Simulation summary

At the LAK on r2SCAN geometries level, an In atom (bonded to 5 O; 3.97 Å from the defect) at interstitial H (charge -1; as a hydroxyl; nearest metals Ga at 2.4 Å, Ga at 2.4 Å, Zn at 2.6 Å, Zn at 3.1 Å and Zn at 3.1 Å) in glassy InGaZnO4 (remark: such values missed their lab check, which had only other elements; a learned potential made the glass; metals trap two of the electrons, and in HSE06 such forms are almost never as stable as charge +1; includes a lasting rearrangement of the glass) shows a quadrupole coupling C_Q of ¹¹⁵In of 159 MHz.

At the one-shot HSE06 on r2SCAN+rVV10 orbitals and geometries level, a t-HfO2 (112) slab in vacuum (P42/nmc, 8 cation layers) (Miller indices referred to a 3.6 × 3.6 × 5.2 Å cell, 1 NH3 adsorbed per 36 Å² surface cell on each side) (remark: this method missed its lab check; it may have no barrier to the lower form; sensitive to the arrangement of H; only metastable; the k-mesh can miss a band edge) shows an ionisation energy (from the bulk band edge, mean of both faces) of 8.14 eV.

According to HSE06 hybrid DFT, interstitial F in amorphous Ga-Zn oxide (Ga:Zn = 5:1) (at a site where it rests at charge -1 as a fluoride ion, with F bonded to Ga at 1.94 Å, Ga at 2.02 Å, Fermi level at the conduction band minimum, against ½F2) (remark: a learned potential made the glass; not checked against measurements; one site in one model) has a formation energy (charge -1) of -3.68 eV.

At the r2SCAN-D4//ωB97X-D3(BJ) level, the gas-phase dissociative ionization e⁻ + Et2S → CH3CHSCH2CH3⁺ + H + 2 e⁻ (parent molecule: diethyl sulfide) (remark: not checked against measurements) shows a thermochemical threshold energy at 0 K of 10.05 eV.

At the HSE06 on r2SCAN geometries level, an O atom (bonded to 2 In and 2 Ga; 3.35 Å from the defect) at interstitial H (charge -1; as a hydroxyl; nearest metals Ga at 2.6 Å, In at 2.6 Å, In at 2.6 Å, In at 2.7 Å and In at 3.2 Å) in a-In-Ga-O (cation ratio In:Ga = 1:1) (remark: such values missed their lab check; a learned potential made the glass; it may ionize in a larger cell; metals trap two of the electrons, and in HSE06 such forms are almost never as stable as charge +1) shows a quadrupole coupling C_Q of ¹⁷O of -2.55 MHz.

According to PBE0-D3(BJ), the gas-phase reaction SnH3(OtBu) → SnH3(OH) + Me2C=CH2 (remark: not checked against measurements) has a reaction enthalpy at 298 K of 63.4 kJ/mol and a reaction entropy at 298 K and 1 bar of 177 J/(mol K).

At the HSE06-D3(BJ)//r2SCAN+rVV10 level, a full inhibitor layer of butanethiol (bound by BuSH + OH* → C4H9S* + H2O) on amorphous SiO2 with 4.1 OH per nm² (1.45 nm² cell, 3.4 molecules per nm²) (remark: r2SCAN+rVV10 missed its lab check on layers' densities and losses; one patch of a glass that a learned potential made; the full layer is unfavourable at 200 °C and 100 Pa; the slab has a lower form; this layer may not form) shows a mean reaction energy per molecule of 0.19 eV and a reaction energy of putting back the most weakly held molecule of 0.52 eV.

According to optB88-vdW//r2SCAN+rVV10, the reaction [C2H3O2]* + Hf(MeCp)2Me2 → Me* + [C2H3O2]Hf(MeCp)2Me (Hf(MeCp)2Me2 = dimethylbis(methylcyclopentadienyl)hafnium) at a full inhibitor layer of acetic acid (bound by AcOH + NH2* → C2H3O2* + NH3; 4.3 per nm²), less one molecule per cell, on amorphous Si3N4 with surface densities of 4.3 NH2 and 4.3 NH per nm² (slab cell with a surface area of 1.16 nm²) (remark: not checked against measurements; crowded by its periodic images; from a constrained structure, not a true saddle; its edge-sharing tetrahedra may be unusually reactive; one patch of a glass that a learned potential made; the slab has a lower form) has an activation barrier (from the adsorbed state) of 1.77 eV.

According to r2SCAN meta-GGA, N_O + H near the interface of amorphous Al2O3 on amorphous InGaZnO4 (2.7 Å from interface 2 on the amorphous InGaZnO4 side) (remark: one site in one model; includes a wider rearrangement of the stack; not checked against measurements) has a binding energy (positive if bound) relative to interstitial H 4.7 Å into the amorphous InGaZnO4 (Fermi level at the CBM of amorphous InGaZnO4) of 0.12 eV.

According to PBEsol on HSE06 geometries, a defect pair of N substituting for O and an O-site vacancy in tetragonal hafnium(IV) silicate (space group I4_1/amd) (charge +2, spin 1/2, about Cs symmetry, nucleus: Hf with 6 O at 2.00 to 2.21 Å and 1 N at 2.26 Å, 2.26 Å from the atom with the most spin) (remark: the isotropic part lacks core polarization) has an isotropic ¹⁷⁷Hf hyperfine coupling a of -16.8 MHz and an axial ¹⁷⁷Hf hyperfine coupling b (A∥ = a + 2b) of -0.77 MHz.

According to PW6B95-D3(BJ)//ωB97X-D3(BJ), the gas-phase ligand-exchange reaction WOF4 + Zn(C2H5)2 → WO(C2H5)F3 + Zn(C2H5)F (remark: not checked against measurements) has a reaction enthalpy at 298 K of 6.6 kJ/mol.

At the transition-state theory on r2SCAN+rVV10 level, bis(cyclopentadienyl)ruthenium adsorbed on bare Ru(0001) slab (1.01 nm² slab cell, gas phase at 10 Pa) (remark: crowded by its periodic images; the adsorbed molecule has a nearly broken bond) shows a log10 of the equilibrium fractional coverage by the intact molecule, ignoring reactions (250 °C) of 0.0.